{"formula": "Sr(OH)Cl·4H2O", "sg": "P-1", "xc": "r2SCAN+rVV10", "band gap pressure coefficient [meV/GPa]": 63.9, "theoretical V(dE_g/dV) [eV]": -2.19, "theoretical dE_g^dir/d ln V [eV]": -2.41, "K [GPa]": 34.3}
{"formula": "trigonal HfInSbO₆", "sg": "P3̄1c", "xc": "r2SCAN meta-GGA", "band gap pressure coefficient [meV/GPa]": 50.5, "theoretical V(dE_g/dV) [eV]": -8.17, "theoretical dE_g^dir/d ln V [eV]": -7.42, "K [GPa]": 162}
{"formula": "monoclinic C₉H₁₂O₃S", "sg": "P2₁", "xc": "r2SCAN+rVV10", "band gap pressure coefficient [meV/GPa]": -106, "theoretical V(dE_g/dV) [eV]": 1.39, "theoretical dE_g^dir/d ln V [eV]": 0.88, "K [GPa]": 13.1}
{"formula": "CrPSe3S", "sg": "C2/m", "xc": "r2SCAN+rVV10", "band gap pressure coefficient [meV/GPa]": -51.7, "theoretical V(dE_g/dV) [eV]": 1.28, "theoretical dE_g^dir/d ln V [eV]": 1.28, "fractional change in magnetic moment per fractional change in volume": 0.18, "K [GPa]": 24.6}
{"formula": "triclinic Nd₂CuS₂O₁₄Te₂", "sg": "P1̄", "xc": "r2SCAN meta-GGA", "remark": "4f levels left out; 4f moments left out", "band gap pressure coefficient [meV/GPa]": 42.5, "theoretical V(dE_g/dV) [eV]": -2.11, "theoretical dE_g^dir/d ln V [eV]": -2.08, "fractional change in magnetic moment per fractional change in volume": -0.05, "K [GPa]": 49.7}
{"formula": "Mg2Zr5O12", "sg": "P-1", "xc": "r2SCAN meta-GGA", "band gap pressure coefficient [meV/GPa]": 7.8, "theoretical V(dE_g/dV) [eV]": -1.43, "theoretical dE_g^dir/d ln V [eV]": -1.61, "K [GPa]": 184}
{"formula": "YTiTaO6", "sg": "P-31c", "xc": "r2SCAN meta-GGA", "band gap pressure coefficient [meV/GPa]": 13.1, "theoretical V(dE_g/dV) [eV]": -2.10, "theoretical dE_g^dir/d ln V [eV]": -2.28, "K [GPa]": 160}
{"formula": "triclinic RhCsF₄", "sg": "P1̄", "xc": "r2SCAN meta-GGA", "band gap pressure coefficient [meV/GPa]": 16.5, "theoretical V(dE_g/dV) [eV]": -0.33, "theoretical dE_g^dir/d ln V [eV]": -0.33, "K [GPa]": 20.1}
{"formula": "monoclinic Ag₂P₂O₇", "sg": "C2/m", "xc": "r2SCAN meta-GGA", "band gap pressure coefficient [meV/GPa]": -4.1, "theoretical V(dE_g/dV) [eV]": 0.29, "theoretical dE_g^dir/d ln V [eV]": 0.09, "fractional change in magnetic moment per fractional change in volume": -0.14, "K [GPa]": 72.1}
{"formula": "BaZnOTe", "sg": "P63mc", "xc": "r2SCAN+rVV10", "band gap pressure coefficient [meV/GPa]": 83.0, "theoretical V(dE_g/dV) [eV]": -4.13, "theoretical dE_g^dir/d ln V [eV]": -4.13, "K [GPa]": 49.7}
{"formula": "Sr3PN", "sg": "Pm-3m", "xc": "r2SCAN+rVV10", "band gap pressure coefficient [meV/GPa]": -45.2, "theoretical V(dE_g/dV) [eV]": 2.50, "theoretical dE_g^dir/d ln V [eV]": 2.50, "K [GPa]": 55.4}
{"formula": "orthorhombic ZrZnCa₂S₅", "sg": "Cmc2₁", "xc": "r2SCAN meta-GGA", "band gap pressure coefficient [meV/GPa]": -105, "theoretical V(dE_g/dV) [eV]": 4.24, "theoretical dE_g^dir/d ln V [eV]": 4.05, "K [GPa]": 40.3}
{"formula": "monoclinic ScCoCa₂O₆", "sg": "P2₁/c", "xc": "r2SCAN+U", "band gap pressure coefficient [meV/GPa]": 1.8, "theoretical V(dE_g/dV) [eV]": -0.29, "theoretical dE_g^dir/d ln V [eV]": -0.29, "fractional change in magnetic moment per fractional change in volume": 0.92, "K [GPa]": 166}
{"formula": "rhombohedral MgTeF₆", "sg": "R3̄", "xc": "r2SCAN meta-GGA", "band gap pressure coefficient [meV/GPa]": 22.9, "theoretical V(dE_g/dV) [eV]": -0.31, "theoretical dE_g^dir/d ln V [eV]": -0.27, "K [GPa]": 13.5}
{"formula": "monoclinic Na₆Ge₂S₇", "sg": "C2/c", "xc": "r2SCAN meta-GGA", "band gap pressure coefficient [meV/GPa]": 85.6, "theoretical V(dE_g/dV) [eV]": -2.23, "theoretical dE_g^dir/d ln V [eV]": -2.00, "K [GPa]": 26.1}
{"formula": "monoclinic HfBaSe₃", "sg": "C2/c", "xc": "r2SCAN+rVV10", "band gap pressure coefficient [meV/GPa]": -117, "theoretical V(dE_g/dV) [eV]": 4.80, "theoretical dE_g^dir/d ln V [eV]": 4.80, "K [GPa]": 41.1}
{"formula": "cubic BiBa₂SbO₆", "sg": "Pn3̄", "xc": "r2SCAN meta-GGA", "band gap pressure coefficient [meV/GPa]": 14.0, "theoretical V(dE_g/dV) [eV]": -1.88, "K [GPa]": 134}
{"formula": "orthorhombic WHf₂CaO₈", "sg": "Cmmm", "xc": "r2SCAN meta-GGA", "band gap pressure coefficient [meV/GPa]": 14.8, "theoretical V(dE_g/dV) [eV]": -2.88, "theoretical dE_g^dir/d ln V [eV]": -3.79, "K [GPa]": 195}
{"formula": "triclinic C₁₁H₁₂O₆", "sg": "P1̄", "xc": "r2SCAN+rVV10", "band gap pressure coefficient [meV/GPa]": -122, "theoretical V(dE_g/dV) [eV]": 1.58, "theoretical dE_g^dir/d ln V [eV]": 1.11, "K [GPa]": 13.0}
{"formula": "rhombohedral Mn₃CaCl₈", "sg": "R3̄m", "xc": "r2SCAN+U+rVV10", "band gap pressure coefficient [meV/GPa]": -64.6, "theoretical V(dE_g/dV) [eV]": 1.29, "theoretical dE_g^dir/d ln V [eV]": 1.29, "fractional change in magnetic moment per fractional change in volume": 0.01, "K [GPa]": 19.9}
{"formula": "cubic rubidium hexaiodostannate", "xc": "r2SCAN+rVV10", "band gap pressure coefficient [meV/GPa]": -196, "theoretical V(dE_g/dV) [eV]": 2.85, "theoretical dE_g^dir/d ln V [eV]": 2.85, "K [GPa]": 14.6}
{"formula": "tetragonal CrFeSr₂AsO₃", "sg": "P4/nmm", "xc": "r2SCAN meta-GGA", "band gap pressure coefficient [meV/GPa]": -7.7, "theoretical V(dE_g/dV) [eV]": 0.73, "theoretical dE_g^dir/d ln V [eV]": 2.07, "fractional change in magnetic moment per fractional change in volume": 0.38, "K [GPa]": 93.7}
{"formula": "LiLa3GeS7", "sg": "P63", "xc": "r2SCAN meta-GGA", "band gap pressure coefficient [meV/GPa]": -23.7, "theoretical V(dE_g/dV) [eV]": 1.51, "theoretical dE_g^dir/d ln V [eV]": 0.63, "K [GPa]": 63.9}
{"formula": "BeZnSi2P4", "sg": "I-4", "xc": "r2SCAN meta-GGA", "band gap pressure coefficient [meV/GPa]": -21.9, "theoretical V(dE_g/dV) [eV]": 2.12, "theoretical dE_g^dir/d ln V [eV]": 2.21, "K [GPa]": 96.6}